DFT results

compound	system	functional	net magnetic moment [μB/atom]
(001) Hägg carbide chi-Fe₅C₂ surface	12.2 Å film	hybrid DFT (HSE06)	1.76